DFT results

[DFT-PBE] perovskite CaCsCl3: maximum zone-centre phonon frequency ω_max of the modelled cell = 257.9 cm^-1